{"compound": "surface decomposition of CH3CHCH2* to CH2CHCH2* + H* on the Si termination of CoSi2(111)", "method": "RPBE//rev-vdW-DF2", "remark": "the reactant is unbound in this method, so this means little", "activation energy (Ea) relative to the adsorbed reactant state [eV]": 0.61}
{"compound": "amorphous SiO2 with 4.1 OH per 100 Å² of surface", "system": "tricarbonyl(cycloheptatriene)molybdenum adsorbed, cell footprint 1.45 nm²", "method": "optB88-vdW//r²SCAN+rVV10", "remark": "not checked against measurements; one patch of a glass that a learned potential made; the slab has a lower form", "molecular E_ads, negative for exothermic adsorption [eV]": -1.39}
{"compound": "SiH2Cl2 on the Si-terminated C49-TiSi2(021) surface (a < c < b)", "method": "rev-vdW-DF2", "remark": "this method missed its lab check; some starts fell apart, so it may be short-lived", "chemisorption or physisorption energy (negative if bound) [eV]": -0.33, "formation energy E_f with respect to gaseous HCl, SiH4 and H2 [eV]": -1.92}
{"compound": "β-silicon carbide", "system": "Si-site Ir (Ir_Si), net charge +1 per defect, number density 1 x 10^20/cm^3, scattering by free charge carriers excluded", "method": "r²SCAN + T-matrix and Boltzmann transport", "remark": "this method missed its lab check on dopants that give free carriers; the defect's scattering is probably a little low", "average rate of phonon scattering by defects at 2 THz from bond-stiffness changes alone [ns⁻¹]": 0.029, "average rate of phonon scattering by defects at 3 THz from bond-stiffness changes alone [ns⁻¹]": 0.17, "average rate of phonon scattering by defects at 4 THz from bond-stiffness changes alone [ns⁻¹]": 0.62, "average rate of phonon scattering by defects at 6 THz from bond-stiffness changes alone [ns⁻¹]": 5.7, "average rate of phonon scattering by defects at 8 THz from bond-stiffness changes alone [ns⁻¹]": 91, "average rate of phonon scattering by defects at 12 THz from bond-stiffness changes alone [ns⁻¹]": 47}
{"compound": "dicobalt hexacarbonyl tert-butylacetylene adsorbed on fluorinated monoclinic ZrO2(-111), with 18.0 F per nm²", "system": "molecular adsorption, coverage 0.75 nm⁻²", "method": "r²SCAN+rVV10", "remark": "the surface is metastable, as it has a lower form", "distortion energy of the surface on adsorption [eV]": 0.21, "E(adsorbate in adsorbed geometry) − E(relaxed free adsorbate) [eV]": 0.14, "interaction energy of the deformed adsorbate and surface [eV]": -1.27, "nonlocal correlation contribution to the adsorption energy (dispersion) [eV]": -0.72}
{"compound": "a-InGaZnO (In:Ga:Zn = 1:3:2)", "system": "Zn atom (bonded to 4 O and 1 H; to 4 O without the defect; 2.06 Å from the defect) at interstitial H (charge -1; as H on metal; nearest metals Zn at 1.7 Å, Zn at 2.1 Å, Ga at 2.5 Å, In at 3.2 Å and Zn at 3.4 Å)", "method": "DFT-r2SCAN", "remark": "not checked against measurements; a learned potential made the glass; usually not the lowest form at this charge; without the cell's charged background, about 0.2 eV higher per unit of positive charge; with the core hole its sign may differ", "initial-state contribution to the Zn 1s binding energy shift from the average over Zn atoms in the defect-free film [eV]": -0.19, "Zn 1s binding energy shift without final-state effects, relative to the same atom in the absence of the defect [eV]": -0.37}
{"compound": "InGaZnO4", "space_group": "P2/m", "system": "Si on Ga's site next to a vacancy of Zn, Ga and Zn ordered in rows, charge 0, spin 1/2, about C1 symmetry, nucleus: Ga with 5 O at 1.87 to 2.18 Å, 1.89 Å from the atom with the most spin", "method": "PBEsol on HSE06 geometries", "remark": "this charge is never the stable one; the isotropic part lacks core polarization", "gallium-69 contact hyperfine constant [MHz]": -87.2, "dipolar hyperfine coupling T(⁶⁹Ga) (A∥ = A_iso + 2T) [MHz]": -1.16}
{"compound": "[1-10]-axis Σ3 (552)/(112) asymmetric tilt CSL boundary in Mo (bcc)", "method": "DFT-r2SCAN", "remark": "not checked against measurements", "W_sep (work of separation) [J/m2]": 4.45}
{"compound": "adsorbed atomic H on an unpassivated amorphous Al2O3 surface", "system": "coverage of 0.90 × 10¹⁴ cm⁻²", "method": "r²SCAN+rVV10", "remark": "a self-trapped state could be lower; the gap nearly closes, so it's sensitive to the cell and method; one small patch, and a learned potential made the glass", "q_ads (Bader, net) [e]": 0.62, "adsorption-induced vacuum level shift [eV]": -0.54, "absolute Hirshfeld spin moment of the adsorbate [Bohr magnetons]": 0.01}
{"compound": "nitrided SiO2 layer on (001)-oriented Si", "system": "O atom (bonded to 2 Si at 1.60 to 1.68 Å with an angle of 153°; 2.5 Å from the defect's centre; 0.3 Å into the amorphous SiO2 from the interface) at a regular Si-Si bond with added H (charge -1; 1.2 Å into the Si from the interface) in a stack", "method": "HSE06 ΔSCF", "remark": "atoms' shifts narrowly missed their lab check; one small model of the interface; atoms move off their sites", "ΔEB(O 1s) relative to the same atom in the defect-free system [eV]": -0.77}
{"compound": "gaseous In(NEtMe)3⁻", "system": "doublet, anion of: tris(ethylmethylamido)indium", "method": "ωB97X-D3(BJ)", "Hirshfeld charge of the indium atom [e]": 0.33, "least positive Hirshfeld charge on one ethylmethylamido ligand [e]": -0.46, "most positive Hirshfeld charge on one ethylmethylamido ligand [e]": -0.44, "Hirshfeld atomic spin population of indium": 0.62, "lowest Hirshfeld spin population on one ethylmethylamido ligand": 0.10, "highest Hirshfeld spin population on one ethylmethylamido ligand": 0.15}
{"compound": "F-43m phase of InAs with Cd-for-In substitution at 6.25% of the In positions (doping level 1.1×10²¹ cm⁻³)", "system": "ordered array of charge-neutral dopants, undoped lattice constants from r2SCAN+rVV10", "method": "DFT-r2SCAN", "remark": "the same calculation in HSE06 missed its lab check", "spin-orbit correction to the optical mass of the rigid-band host at equal hole concentration [%]": 20}